First-principles data

crystal, case, functional, remark, result
the reaction cyclo[CCCH2CH2CCHCH2CH]* + O* → cyclo[CCCH2CH2CCCH2CH]* + OH* on Rh(211), -, harmonic transition-state theory on optB88-vdW//rev-vdW-DF2, the same calculation in rev-vdW-DF2 missed its lab check on barriers, "200 °C forward rate constant per site at unit coverages, log10(k/s⁻¹) -0.8; 300 °C forward rate constant per site at unit coverages, log10(k/s⁻¹) 1.6; 400 °C forward rate constant per site at unit coverages, log10(k/s⁻¹) 3.3; log₁₀(k_−1/s⁻¹), reverse step, per site with θ = 1 for each reacting adsorbate, T = 300 °C -4.6"
Si(CH3)3(OH)* → Si(CH3)3* + OH* on Ru(0001), -, harmonic transition-state theory on RPBE//rev-vdW-DF2, -, "log10 of the forward rate constant in s⁻¹ at 200 °C -3.5; log10 of the forward rate constant in s⁻¹ at 300 °C -0.8; log10 of the forward rate constant in s⁻¹ at 400 °C 1.1; log₁₀(k_−1/s⁻¹), reverse step, per site with θ = 1 for each reacting adsorbate, T = 300 °C 5.9; log10 of the reactive sticking coefficient at 300 °C -18.5"
the reaction Mo(N(CH3)2)4* + H* → Mo(N(CH3)2)3* + HN(CH3)2* on Mo(110) precovered with 4.6 H per nm², 1.75 nm² cell, harmonic transition-state theory on RPBE//rev-vdW-DF2, "may be too fast, as any rise to the separated fragments isn't counted", "200 °C forward rate constant per site at unit coverages, log10(k/s⁻¹) -2.8; 300 °C forward rate constant per site at unit coverages, log10(k/s⁻¹) -0.1; 400 °C forward rate constant per site at unit coverages, log10(k/s⁻¹) 1.9"